Calculated properties

transition-state theory on optB88-vdW//r2SCAN+rVV10 run on clean (0001) surface of ruthenium, reaction Hf(NMe2)4 → C8H23HfN4* + H* (by C-H scission; Hf(NMe2)4 = tetrakis(dimethylamido)hafnium) at a full inhibitor layer of methoxytrimethylsilane (bound by SiMe3(OMe) → SiC4H11O* + ½ H2; 2.5 per nm²), surface cell area 1.57 nm², p = 10 Pa (remark: not checked against measurements; with estimated vibrations) finished: Arrhenius Ea of the reaction from the adsorbed state at 250 °C = 0.81 eV, log10 of the surface reaction rate constant relative to the adsorbed state, k in s⁻¹, T = 250 °C = 0.8, base-10 logarithm of the reverse rate coefficient in s⁻¹ at 250 °C = 9.0, log10 of the reactive uptake coefficient at 250 °C = -10.8
transition-state theory on ωB97M-V//r2SCAN+rVV10 run on a-SiO₂ (4.1 OH/nm²), reaction O-H* + AlEt3 → O-AlEt2* + C2H6 (AlEt3 = triethylaluminium), surface cell area 1.45 nm², p = 10 Pa (remark: r2SCAN+rVV10 missed its lab check on sticking probabilities; one patch of a glass that a learned potential made; the slab has a lower form) finished: Arrhenius Ea of the reaction from the adsorbed state at 250 °C = 0.24 eV, log10 of the surface reaction rate constant relative to the adsorbed state, k in s⁻¹, T = 250 °C = 11.1, base-10 logarithm of the reverse rate coefficient in s⁻¹ at 250 °C = -7.2, log10 of the reactive uptake coefficient at 250 °C = 0.0
transition-state theory on rev-vdW-DF2//r2SCAN+rVV10 run on bare TiN(100), reaction [C4H9O3P]H* + MoO2Cl2 → [C4H9O3P]MoOCl2(OH)* at a full inhibitor layer of butylphosphonic acid (bound by BuPO3H2 → PC4H10O3* + ½ H2; 5.6 per nm²), 1.78 nm² cell, gas at 10 Pa (remark: not checked against measurements; a higher saddle may lie on the way; with estimated vibrations) finished: Arrhenius Ea of the reaction from the adsorbed state at 400 °C = 2.79 eV, log10 of the surface reaction rate constant relative to the adsorbed state, k in s⁻¹, T = 400 °C = -10.4, log10 of the forward turnover frequency in s⁻¹ at 400 °C, neglecting the reverse reaction = -20.7
transition-state theory on r2SCAN+rVV10 run on β-Si3N4(0001) with 6.0 OH and 6.0 NH per nm², carrying the product of Ru(dmbd)(CO)3 → Ru(dmbd)(CO)2* + CO, reaction Ru(dmbd)(CO)2* + H2 → Ru(dmbd)(CO)2(H2) (which leaves the surface), 1.50 nm² cell, gas at 10 Pa (remark: not checked against measurements; the saddle may be that of another motion; the slab has a lower form) finished: Arrhenius Ea of the reaction from the adsorbed state at 250 °C = 0.48 eV, log10 of the pre-exponential factor for the reaction from the adsorbed state in s⁻¹ at 250 °C = 12.4, log10 of the surface reaction rate constant relative to the adsorbed state, k in s⁻¹, T = 250 °C = 7.9, base-10 logarithm of the reverse rate coefficient in s⁻¹ at 250 °C = 7.9, log10 of the reactive uptake coefficient at 250 °C = -5.1
transition-state theory on rev-vdW-DF2//r2SCAN+rVV10 run on bare Cu(111), reaction HfCp(NMe2)3 → C11H22HfN3* + H* (by C-H scission; HfCp(NMe2)3 = (cyclopentadienyl)tris(dimethylamido)hafnium) at a full inhibitor layer of butylamine (bound by BuNH2 → C4H10N* + ½ H2; 6.1 per nm²), less one molecule per cell,, 1.48 nm² cell, gas at 10 Pa (remark: not checked against measurements; a higher saddle may lie on the way; a surface atom is drawn up, over an unknown barrier; an unconfirmed saddle; with estimated vibrations) finished: Arrhenius Ea of the reaction from the adsorbed state at 250 °C = 2.30 eV, log10 of the surface reaction rate constant relative to the adsorbed state, k in s⁻¹, T = 250 °C = -9.4, log10 of the reactive uptake coefficient at 250 °C = -24.9
transition-state theory on r2SCAN+rVV10 run on a-HfO₂ (6.7 OH/nm²), reaction [C3H7O]* + HfCp(NMe2)3 → NMe2* + [C3H7O]Hf(C5H5)(NMe2)2 (HfCp(NMe2)3 = (cyclopentadienyl)tris(dimethylamido)hafnium) at a full inhibitor layer of isopropanol (bound by iPrOH + OH* → C3H7O* + H2O; 5.0 per nm²), less one molecule per cell,, surface cell area 1.19 nm², p = 10 Pa (remark: not checked against measurements; from a constrained structure, not a true saddle; one patch of a glass that a learned potential made; with estimated vibrations) finished: Arrhenius Ea of the reaction from the adsorbed state at 250 °C = 4.10 eV, log10 of the pre-exponential factor for the reaction from the adsorbed state in s⁻¹ at 250 °C = 8.1, log10 of the surface reaction rate constant relative to the adsorbed state, k in s⁻¹, T = 250 °C = -31.4, log10 of the reactive uptake coefficient at 250 °C = -45.0
transition-state theory on rev-vdW-DF2//r2SCAN+rVV10 run on Al₂O₃ (amorphous, 7.2 surface F per nm²), reaction F* + aniline → NHPh* + HF, surface cell area 1.11 nm², p = 10 Pa (remark: this method missed its lab check on sticking probabilities; includes a rearrangement of the surface; one patch of a glass that a learned potential made; the slab has a lower form) finished: Arrhenius Ea of the reaction from the adsorbed state at 250 °C = 2.14 eV, log10 of the surface reaction rate constant relative to the adsorbed state, k in s⁻¹, T = 250 °C = -7.6
transition-state theory on optB88-vdW//r2SCAN+rVV10 run on clean (110) surface of tungsten, reaction HfCp(NMe2)3 → Hf(C5H5)(NMe2)2* + NMe2* (HfCp(NMe2)3 = (cyclopentadienyl)tris(dimethylamido)hafnium) at a full inhibitor layer of hexanethiol (bound by HexSH → C6H13S* + ½ H2; 6.1 per nm²), surface cell area 1.48 nm², p = 10 Pa (remark: not checked against measurements; a structure isn't fully relaxed; a surface atom is drawn up, over an unknown barrier; from a constrained structure, not a true saddle; with estimated vibrations) finished: Arrhenius Ea of the reaction from the adsorbed state at 250 °C = 10.14 eV, log10 of the surface reaction rate constant relative to the adsorbed state, k in s⁻¹, T = 250 °C = -89.5, log10 of the reactive uptake coefficient at 250 °C = -104.2
transition-state theory on optB88-vdW//r2SCAN+rVV10 run on clean (110) surface of molybdenum, reaction Ru(tmm)(CO)3 → C7H5O3Ru* + H* (by C-H scission; Ru(tmm)(CO)3 = tricarbonyl(trimethylenemethane)ruthenium) at a full inhibitor layer of pyridine (bound by pyridine → C5H4N* + ½ H2; 4.6 per nm²), surface cell area 1.54 nm², p = 10 Pa (remark: not checked against measurements; with estimated vibrations) finished: Arrhenius Ea of the reaction from the adsorbed state at 250 °C = 2.40 eV, log10 of the surface reaction rate constant relative to the adsorbed state, k in s⁻¹, T = 250 °C = -12.5, base-10 logarithm of the reverse rate coefficient in s⁻¹ at 250 °C = 2.0, log10 of the reactive uptake coefficient at 250 °C = -25.2